Calculated properties

With PBE0-D3(BJ)/SMD//B3LYP-D4, we obtain for the H3PO4-mediated splitting of the Y–O bond in the Y(OH)2(H2O)-OSi(OH)3 cluster model of yttrium silicate in aqueous media (3 further explicit waters, etchant at 1 mol/L, a path on which the metal first binds the new group) (remark: this method missed its lab check; in ωB97M-V/SMD it lies below a neighboring minimum, so is no barrier from that side; includes the metal's uptake of water; the metal may hold too few waters; forms with a further bridge, which can be much lower, were left out) a free energy at 25 °C of the third activated complex (cleavage of the Y-O bond) with the separated reactants taken as zero of -96.2 kJ/mol.

Calculations on the aqueous cleavage of the Si-N bond of Si(NHSiH3)2F-NHSiH3 (a cluster model of silicon nitride) by HF with H3O⁺ (3 further explicit waters, etchant at 1 mol/L, its parts already together, associative path) with PBE0-D3(BJ)/SMD//B3LYP-D4 (remark: this method missed its lab check) yield a G_rel of the 3rd TS (Si-O bond-forming step, T = 25 °C, zero at separated reactants) of -3.6 kJ/mol, a G_rel of the 4th intermediate (adduct, 25 °C, separated reactants as reference) of -40.7 kJ/mol, a ΔG(INT5, adduct) at 25 °C relative to separated reactants of -27.5 kJ/mol, a free energy of TS5 (2 H transfers) relative to isolated reactants at 25 °C of -22.3 kJ/mol, an INT6 adduct free energy at 25 °C referenced to infinitely separated reactants of -66.6 kJ/mol and a Gibbs energy of the sixth activated complex (Si-N cleavage) minus the summed Gibbs energies of the isolated reactants at 25 °C of -27.9 kJ/mol.

With PBE0-D3(BJ)/SMD//B3LYP-D4, we obtain for the reaction in water of the H2PO4⁻ anion with the silicon nitride model compound Si(NH2)2F-NHSiH3 to break the Si–N bond (3 further explicit waters, etchant at 1 mol/L, associative path) (remark: this method missed its lab check; no saddle was found, so a constrained structure stands in for it) a free energy at 25 °C of the third activated complex (cleavage of the Si-N bond) with the separated reactants taken as zero of 17.0 kJ/mol.

Calculations on the aqueous cleavage of the Si-O bond of SiF3-OSi(OH)3 (a cluster model of SiO2) by H3PO4 (3 further explicit waters, etchant at 1 mol/L, associative path) with ωB97M-V/SMD//B3LYP-D4 (remark: this method missed its lab check; in ωB97M-V/SMD it lies below a neighboring minimum, so is no barrier from that side) yield a Gibbs energy ΔG of transition state 3 (hydrogen transfer step) with respect to infinitely separated reactants at 25 °C of 17.4 kJ/mol.

Calculations on Si–N bond cleavage by HF together with H3O⁺ in the silicon nitride cluster model Si(NHSiH3)(NH2)2-NHSiH3 in aqueous solution (3 further explicit waters, etchant at 1 mol/L, its parts already together, associative path) with r2SCAN-D4/SMD//B3LYP-D4 (remark: this method missed its lab check; in ωB97M-V/SMD it lies below a neighboring minimum, so is no barrier from that side) yield a Gibbs energy ΔG of transition state 3 (hydrogen transfer step) with respect to infinitely separated reactants at 25 °C of -71.1 kJ/mol.

Calculations on the reaction in water of the OH⁻ anion with the silicon nitride model compound Si(NH2)3-NH2 to break the Si–N bond (3 further explicit waters, etchant at 1 mol/L, associative path) with PBE0-D3(BJ)/SMD//B3LYP-D4 (remark: this method missed its lab check; in ωB97M-V/SMD it lies below a neighboring minimum, so is no barrier from that side) yield a G(TS3, Si-N breaking + H transfer) − G(separated reactants) at 25 °C of 30.3 kJ/mol.

Calculations on the aqueous F⁻ etch step on SiN_x (cage cluster Si4(NH)6, Si-N bond broken at corner SiF-NH, other corners H-passivated) (3 further explicit waters, etchant at 1 mol/L, associative path) with ωB97M-V/SMD//B3LYP-D4 (remark: this method missed its lab check; in ωB97M-V/SMD it lies below a neighboring minimum, so is no barrier from that side) yield a free energy at 25 °C of the third activated complex (cleavage of the Si-N bond) with the separated reactants taken as zero of 38.8 kJ/mol.

With r2SCAN-D4/SMD//B3LYP-D4, we obtain for the silicon nitride wet-etch step in which H2O cleaves the Si-N bond of the model cluster Si(NH2)3-NHSiH3 in aqueous solution (3 further explicit waters, in pure water, associative path) (remark: this method missed its lab check; in ωB97M-V/SMD it lies below a neighboring minimum, so is no barrier from that side) a Gibbs energy ΔG of transition state 3 (hydrogen transfer step) with respect to infinitely separated reactants at 25 °C of 13.7 kJ/mol.

Calculations on the reaction in water of the OH⁻ anion with the silicon nitride model compound Si(OH)3-NH2 to break the Si–N bond (4 further explicit waters, etchant at 1 mol/L, associative path) with r2SCAN-D4/SMD//B3LYP-D4 (remark: this method missed its lab check; in ωB97M-V/SMD it lies below a neighboring minimum, so is no barrier from that side) yield a Gibbs energy ΔG of transition state 3 (hydrogen transfer step) with respect to infinitely separated reactants at 25 °C of -10.2 kJ/mol.

Calculations on the aqueous cleavage of the Si-O bond of SiF-O at a corner of the cage Si4O6, whose other corners bear H (a cluster model of SiO2) by HF2⁻ (3 further explicit waters, etchant at 1 mol/L, associative path) with ωB97M-V/C-PCM//B3LYP-D4 (remark: this method missed its lab check; in ωB97M-V/SMD it lies below a neighboring minimum, so is no barrier from that side) yield a G(TS3, Si-O breaking + H transfer) − G(separated reactants) at 25 °C of -31.4 kJ/mol.

Calculations on acid hydrolysis of the Si–N bond in the silicon nitride cluster model SiF3-NH2 by H3O⁺ in aqueous solution (3 further explicit waters, etchant at 1 mol/L, associative path) with ωB97M-V/SMD//B3LYP-D4 (remark: this method missed its lab check; a structure keeps a stray imaginary mode; probably too high, as the hydronium must stay beside the bond) yield a Gibbs energy ΔG of transition state 3 (hydrogen transfer step) with respect to infinitely separated reactants at 25 °C of -12.0 kJ/mol.

Calculations on the aqueous cleavage of the Si-O bond of Si(OH)3-OC2H5 (a cluster model of deposited SiO2) by HF2⁻ (3 further explicit waters, etchant at 1 mol/L, associative path) with ωB97M-V/SMD//B3LYP-D4 (remark: this method missed its lab check; in ωB97M-V/SMD it lies below a neighboring minimum, so is no barrier from that side) yield a free energy at 25 °C of the third activated complex (cleavage of the Si-O bond) with the separated reactants taken as zero of 19.2 kJ/mol.

Calculations on Si–O scission by H3PO4(aq) in the SiF3-OAs(OH)2 cluster representing As-doped oxide (3 further explicit waters, etchant at 1 mol/L, associative path) with LC-ωPBE-D3(BJ)/SMD//B3LYP-D4 (remark: this method missed its lab check; in ωB97M-V/SMD it lies below a neighboring minimum, so is no barrier from that side; a structure keeps a stray imaginary mode) yield a Gibbs energy ΔG of transition state 3 (hydrogen transfer step) with respect to infinitely separated reactants at 25 °C of 16.7 kJ/mol.

Calculations on the aqueous cleavage of the Si-O bond of SiF3-OAs(OH)2 (a cluster model of arsenic-doped oxide) by acid hydrolysis with H3O⁺ (3 further explicit waters, etchant at 1 mol/L, associative path) with ωB97M-V/SMD//B3LYP-D4 (remark: this method missed its lab check; in ωB97M-V/SMD it lies below a neighboring minimum, so is no barrier from that side; probably too high, as the hydronium must stay beside the bond) yield a Gibbs energy ΔG of transition state 3 (hydrogen transfer step) with respect to infinitely separated reactants at 25 °C of 48.9 kJ/mol.

Calculations on the aqueous cleavage of the Si-N bond of Si(NH2)2-NH in the ring Si(NH2)2NH(SiH2NH)2 (a cluster model of silicon nitride) by water (3 further explicit waters, in pure water, associative path) with r2SCAN-D4/SMD//B3LYP-D4 (remark: this method missed its lab check; in ωB97M-V/SMD it lies below a neighboring minimum, so is no barrier from that side) yield a G(TS3, Si-N breaking + H transfer) − G(separated reactants) at 25 °C of 15.0 kJ/mol.

Calculations on the reaction of the H2PO4⁻ anion with Si(OH)3–OSiH3 (model compound for SiO2) that cleaves the Si–O linkage in water (3 further explicit waters, etchant at 1 mol/L, associative path) with ωB97M-V/SMD//B3LYP-D4 (remark: this method missed its lab check; in ωB97M-V/SMD it lies below a neighboring minimum, so is no barrier from that side) yield a free energy at 25 °C of the third activated complex (cleavage of the Si-O bond) with the separated reactants taken as zero of 61.1 kJ/mol.